r2SCAN+rVV10 predicts that W(100) slab, initially bare, with F surface coverage of 1.3 atoms per square nanometre (0.80 nm² surface cell) (remark: from a provisional projection; r2SCAN+rVV10's magnetism here may be an artefact) has a mean F-W ICOHP (added F bonded to 1 W) of -5.91 eV and a mean F-W bond order ICOBI (added F bonded to 1 W) of 0.66.